Computed values

| crystal | symmetry | system | functional | result |
|---|---|---|---|---|
| tetragonal W7Ni | I4/mmm | - | MACE-MPA-0 (machine-learned potential) | cell volume per atom 15.5 A^3/atom |
| hexagonal WNbS4 | P-6m2 | - | DFT-LDA | D(E) averaged from about 0.2 eV below to about 0.2 eV above EF 0.433 states/eV per atom |
| tetragonal Mn3Ag2 | I4/mmm | - | HSE | net spin moment 2.64 μ_B/atom |
| Ir3AgCu4 | Cm | +0.5% biaxial strain in the (001) plane | GAM | D(E) averaged from about 0.2 eV below to about 0.2 eV above EF 1.092 states/eV per atom |